- LaPtGeSi in P2_1/m, #11: vdW-DF3-opt2 density of states within about 0.2 eV of the Fermi level 0.361 states/eV per atom
- SnPbGe5Se5Te2 in Imm2, #44: PET-MAD-S 1.6 (machine-learned potential) (remark: doubtful: the cell and its end members may not have kept one structure) energy of mixing from Sn2Ge5Se5Te2 and Pb2Ge5Se5Te2 in the Imm2 structure 0.312 meV/atom
- Mg2HgZnSe4(100) slab in I-42m, #121, film 5.9 angstroms in thickness: HSE06 hybrid DFT theoretical smallest direct gap 1.489 eV
- NaLa2FeO6 in R-3, #148, manganese on the iron site, 1 of 4 replaced: DD-RSH-CAM theoretical gap between filled and empty levels 0.861 eV, net spin moment of the cell 11 μB, largest spin moment on one atom 3.659 μB
- MnFe7 in Cmmm, (010) surface, 9.8 Å film: SevenNet-l3i5 (machine-learned potential) surface energy 1.8 J/m²
- Ta3NbMoS10 in Cm, #8, phosphorus on the sulfur site (site 7 of 10), 1 of 30 replaced: HSE06+D3(BJ) substitution energy 2.3 eV
- SnGePb3Si3 in Cm, #8: r2SCAN meta-GGA density 6.323 g/cm³, mean distance to the nearest neighbour 2.561 Å, lattice constant a 8.779 Å, lattice constant b 8.669 Å, lattice constant c 6.193 Å, β of the conventional cell 90.52 °
- tricalcium aluminate (Ca3Al2O6) in I4/mmm, #139, sulfur on the oxygen site (next to 1 Al), 1 of 30 replaced: GGA-PBEsol substitution energy 3.2 eV
- Hf2Ti2N3(001) slab in C2/m, #12, film 5.1 angstroms in thickness: GGA-PBEsol work function 3.7 eV
- orthorhombic ZnSnN2 in Pna21, (010) surface, 10.1 Å film: HSE06 hybrid DFT electron affinity 4.6 eV
- Hf2S in P-3m1, (11-20) surface, 6.8 Å film: HISS+SOC work function 3.2 eV
- TaSi2C3 in I-4m2, (100) surface, 7.9 Å film: PET-OMAD-S (machine-learned potential) surface energy 2.1 J/m²
- Sn2GeSi2(001) slab in C2/m, #12, 11.5 Å layer with hydrogen surface passivation: HSE06 hybrid DFT (remark: doubtful: it includes the strain energy of another functional's geometry) surface energy relative to the bulk and H2 molecules 0.687 J/m²
- MgCd3S2Se2(11-20) slab in R3m, #160, film 4.2 angstroms in thickness: HSE06 hybrid DFT theoretical band gap 3.2 eV
- La2Sc2BiSb in I4mm, #107: r2SCAN meta-GGA bulk modulus 63 GPa
- Y2CoNiB2N2 in P-4m2, neutral Co-on-N antisite, 32-atom cell, from the pure elements: HSE06 hybrid DFT (remark: doubtful: it includes the strain energy of another functional's geometry) formation energy 5.5 eV